Simulation summary

| formula | space group | system | theory | energy relative to the unstrained cell [meV/atom] | mean in-plane stress, positive in tension [GPa] |
|---|---|---|---|---|---|
| ordered Sn$_{0.5}$Si$_{6.5}$Pb | P$\bar{4}$2m, #111 | +2.4% biaxial strain parallel to (001) | PET-MAD-S 1.6 (machine-learned potential) | 9.468 | 2.685 |
| Co$_3$Ni$_2$ | P4/mmm, #123 | +1.5% biaxial strain parallel to (110) | MEAM (force field) | 4.219 | 4.017 |
| rocksalt scandium(III) nitride | Fm$\bar{3}$m, #225 | -0.75% biaxial strain parallel to (110) | r²SCAN | 2.014 | -3.831 |
| orthorhombic yttrium monoaluminate | - | +1% biaxial strain parallel to (100) | PET-OMat-S (machine-learned potential) | 2.374 | 3.578 |